Computed values

## non-crystalline SiO₂ carrying 4.1 OH per nm² of surface, surface O atom (bonded to H and Si; donating an H bond to O; level with the surface's top heavy atom; one of 2 alike)
PBEsol ΔSCF on r²SCAN+rVV10 geometries results
remark: its lab check passed, but had no case like this; one small patch, and a learned potential made the glass; the surface is metastable, as it has a lower form
core-level O 1s binding energy (from the vacuum level, calibrated to one measured line): 537.79 eV
core-level O 1s binding-energy shift (relative to the substrate's own line): -0.37 eV